Simulation summary

r²SCAN run on CFLaN2 (space group P21/m) finished: mean distance from F to its 14 nearest neighbours = 2.753 Å